Computed values

r2SCAN meta-GGA gives HfO(SeO3) (space group Pnma) a clamped-ion dielectric permittivity ε(∞) of 3.65.
r2SCAN+U predicts that tetragonal tungsten(VI) oxide (space group P4/ncc) has a clamped-ion dielectric permittivity ε(∞) of 5.60, a lowest optic-mode frequency ω_opt,min of -100 cm^-1, a highest phonon frequency at Γ with the non-analytical term correction of 1079 cm^-1, a largest principal refractive index of 2.49 and a largest principal value of Z*(W) of 10.57 e. Experiment gives WO3 (P21/c) an electronic permittivity of 5 (300 K).
r2SCAN meta-GGA gives hafnium titanate (HfTiO4) (space group I41/a) a clamped-ion dielectric permittivity ε(∞) of 5.32, a lowest zone-center optical phonon frequency of 130 cm^-1, a highest phonon frequency at Γ with the non-analytical term correction of 839 cm^-1 and a mean wavenumber of the polar vibrational modes of 175 cm^-1.
r2SCAN meta-GGA gives Ba9La2Ti12O36 (space group P3m1) a clamped-ion dielectric permittivity ε(∞) of 5.45, a lowest zone-center optical phonon frequency of 65 cm^-1, a highest phonon frequency at Γ with the non-analytical term correction of 801 cm^-1 and a mean wavenumber of the polar vibrational modes of 105 cm^-1.
r2SCANh predicts that LiMgTiNbO6 (space group R3) has a clamped-ion dielectric permittivity ε(∞) of 4.11, a lowest zone-center optical phonon frequency of 194 cm^-1 and a highest phonon frequency at Γ with the non-analytical term correction of 841 cm^-1.
r2SCAN meta-GGA predicts that Nb3V5O20 (space group P4) has a clamped-ion dielectric permittivity ε(∞) of 5.19, a lowest zone-center optical phonon frequency of 63 cm^-1, a highest phonon frequency at Γ with the non-analytical term correction of 1040 cm^-1, a largest principal value of Z*(V) of 8.85 e and a largest principal refractive index of 2.39.
r2SCANh gives Rh2O3(II)-type indium(III) oxide a clamped-ion dielectric permittivity ε(∞) of 4.37, a lowest zone-center optical phonon frequency of 98 cm^-1 and a highest phonon frequency at Γ with the non-analytical term correction of 632 cm^-1. In the lab, In2O3 (Ia-3) shows an electronic permittivity of 3.95.
HSE06, on the structure from r2SCAN+U gives β-Cu2V2O7 (space group C2/c) a clamped-ion dielectric permittivity ε(∞) of 4.09.
PBEsol+U predicts that tapiolite-(Mn) (manganese tantalate) has a clamped-ion dielectric permittivity ε(∞) of 5.71, a lowest zone-center optical phonon frequency of 41 cm^-1, a highest phonon frequency at Γ with the non-analytical term correction of 869 cm^-1, a zero-frequency birefringence of 0.43 and a frequency of the softest polar mode of 105 cm^-1.
r2SCAN meta-GGA gives ZnBeGe2N4 (space group I-4) a clamped-ion dielectric permittivity ε(∞) of 5.29, a lowest zone-center optical phonon frequency of 202 cm^-1, a highest phonon frequency at Γ with the non-analytical term correction of 863 cm^-1 and a mean wavenumber of the polar vibrational modes of 553 cm^-1.
r2SCAN meta-GGA predicts that MgAl2HfN4 (space group Pc) has a clamped-ion dielectric permittivity ε(∞) of 4.81, a lowest zone-center optical phonon frequency of 117 cm^-1, a highest phonon frequency at Γ with the non-analytical term correction of 848 cm^-1 and a mean wavenumber of the polar vibrational modes of 536 cm^-1.
r2SCAN meta-GGA predicts that K3NaBe2F8 (space group P-3m1) has a clamped-ion dielectric permittivity ε(∞) of 1.89, a lowest optic-mode frequency ω_opt,min of -11 cm^-1 and a highest phonon frequency at Γ with the non-analytical term correction of 983 cm^-1.